First-principles data

Compound & System & Theory & Remark & Result \\
\hline
amorphous-phase InGaZnO$_4$ & O atom (neighbours Ga at 1.89 Å (which has 4 O), Zn at 2.05 Å (3 O), In at 2.18 Å (6 O), Zn at 2.23 Å (4 O); 3.64 Å from the defect) at an O vacancy holding one H (charge +1; as H on metal; the missing O was bonded to 2 Ga and 1 Zn; nearest metals Ga at 1.8 Å, Zn at 2.0 Å, Ga at 2.8 Å, Zn at 3.2 Å and In at 3.3 Å) & r²SCAN & not checked against measurements; a learned potential made the glass; without the cell's charged background, about 0.2 eV higher per unit of positive charge; with the core hole its sign may differ & initial-state O 1s core-level binding energy shift relative to the O average in the defect-free film 0.53 eV; O 1s binding energy shift in the initial-state approximation, relative to the same atom without the defect 0.60 eV \\
methylated amorphous SiO2 (a model of SiOCH), with 2.8 Si-CH3 and 1.4 OH per nm² & reaction [C8H17O3P]H* + RuO4 → [C8H17O3P]ORuO2(OH)* at a full inhibitor layer of octylphosphonic acid (bound by OctPO3H2 + OH* → PC8H18O3* + H2O; 0.7 per nm²), 1.45 nm² cell, gas at 10 Pa & transition-state theory on HSE06-D3(BJ)//r²SCAN+rVV10 & not checked against measurements; its electronic state is in doubt; one patch of a glass that a learned potential made; the slab may have a lower form; with estimated vibrations & base-10 logarithm of the per-site net rate in s⁻¹ at 150 °C, assuming no competing reactions -4.7; base-10 logarithm of the per-site net rate in s⁻¹ at 250 °C, assuming no competing reactions -3.7; base-10 logarithm of the per-site net rate in s⁻¹ at 350 °C, assuming no competing reactions -2.9 \\